First-principles data

Task: estimate the PBEsol on r²SCAN geometries result for Hf solute in W2C (ditungsten carbide) in No. 162 (element-rich limits at μ_i = μ_i(pure element) or where a vacancy formation energy reaches zero, other compounds neglected) (remark: the same calculation in r2SCAN missed its lab check).
Answer: W-rich equilibrium activation enthalpy of diffusion via V_W, with its most stable site as the zero of energy 4.97 eV and equilibrium activation energy Q for diffusion via W vacancies in the C-rich limit, measured from its lowest-energy site 4.87 eV

Task: estimate the r2SCAN result for Ga solute in WC (tungsten carbide) in No. 187 (element-rich limits at μ_i = μ_i(pure element) or where a vacancy formation energy reaches zero, other compounds neglected) (remark: this method missed its lab check).
Answer: W-rich equilibrium activation enthalpy of diffusion via V_W, with its most stable site as the zero of energy 9.02 eV, equilibrium activation energy Q for diffusion via C vacancies in the W-rich limit, measured from its lowest-energy site 6.00 eV, equilibrium activation energy Q for diffusion via W vacancies in the C-rich limit, measured from its lowest-energy site 8.56 eV and C-rich equilibrium activation enthalpy of diffusion via V_C, with its most stable site as the zero of energy 7.38 eV